Computed values

Compound, Symmetry, Case, Method, Remark, Result
Ti-Pt-Zn compound TiPt2Zn, "I4/mmm, tetragonal", (112) facet, r²SCAN, -, non-dissociative H2 adsorption energy with the r2SCAN functional -0.31 eV
bismuth copper oxide (Bi6Cu5O12), "P-1, triclinic", -, r2SCAN+U+rVV10, the magnetic order is undecided, net magnetic moment μ 0.04 Bohr magnetons per atom
Ta-Re-Fe-Al compound Ta2ReFeAl2, "Cmcm, orthorhombic", -, r²SCAN, -, E_form -0.32 eV/atom
AgSc31Se32S16, "P-1, triclinic", -, r2SCANh, -, E_form -2.02 eV/atom
Y9ON6F5, Cm, -, r²SCAN, -, net magnetic moment μ 0.00 Bohr magnetons per atom
BiNb2S4, Pmc21, -, r2SCAN+rVV10, -, V/N 23.3 Å³/atom
Sm-Y-Pt-Bi compound Sm3Y2Pt2Bi, "I-42m, tetragonal", -, r²SCAN, -, modulus of rigidity (G) 26 GPa; E 68 GPa
A15 Zr3Sn, Pm-3n, (210) surface, r²SCAN, -, work function Φ 3.81 eV
Mn3O, P4/nmm, (113) surface, RPBE, -, DFT (RPBE) adsorption energy for H* -0.34 eV; E_ads of OH (RPBE) -1.11 eV; E_ads(H) − E_ads(OH) (RPBE) 0.77 eV
Zr3O3N2, P-1, temperature: 1200, "PET-MAD, by heating in classical dynamics", -, temperature of the first symmetry change of the time-averaged structure in molecular dynamics with a universal interatomic potential 188 K
G-phase Hf6Pd16Si7, -, -, r²SCAN, -, net magnetic moment μ 0.00 Bohr magnetons per atom
TlGa26SbAs26, "F-43m, cubic", -, r2SCANh, -, density 5.45 g/cm3; energy above the lowest-energy combination of other phases 20 meV/atom
strontium lead tin telluride (Sr2PbSnTe4), "R-3m, rhombohedral", -, "the study of doping limits (r2SCAN+rVV10, against HSE06's band edges)", -, "VBM-referenced Fermi energy at the hole-doping limit -0.07 eV; upper limit of the Fermi level under n-type doping, measured down from the CBM 0.84 eV"
chromium manganese boride (CrMnB8), "P21212, orthorhombic", dilute-limit Cu incorporation, r²SCAN, -, copper heat of solution 2.54 eV; ΔH_sol(Cu) at saturation 2.54 eV; misfit volume of Cu 7.4 Å^3; ΔH_sol(saturation) − ΔH_sol(elemental reference) 0.00 eV
W-Ir compound WIr2, "Cmcm, orthorhombic", -, the RPA on formation and cohesion (on r2SCAN's orbitals), -, RPA-calculated E_form -0.34 eV/atom; RPA atomization energy per atom 7.98 eV/atom
NaAgMgZnGa2S6, "C2, monoclinic", (101) facet, r²SCAN, -, surface energy 0.49 J/m2
titanium sulfide (Ti27S52), "C2, monoclinic", -, r2SCAN+rVV10, -, computed band-gap energy 0.00 eV
La-Co-Al compound LaCoAl, "C2/m, monoclinic", -, r²SCAN, -, density 6.18 g/cm3; energy above the lowest-energy combination of other phases 52 meV/atom; atomization energy per atom 4.40 eV/atom
Lu2Si4CN6, "P21/c, monoclinic", -, HSE, -, computed min. direct gap 4.64 eV
sodium platinum arsenide (Na2PtAs2), "Cmcm, orthorhombic", -, HSE, -, computed band-gap energy 0.00 eV
Zr-Ag-Al compound Zr3Ag2Al, "P4/mmm, tetragonal", -, r²SCAN, -, incompressibility 109 GPa
Mg9W12(OH)2S24Cl16, P3, "(0001) surface, another cut", r²SCAN, -, surface energy 0.03 J/m2
BiCu2SbS4, P21/m, (015) surface, r2SCAN+D4, -, surface energy 0.45 J/m2
Gd2Zr2O7, Cc, -, r²SCAN, -, E_form -3.76 eV/atom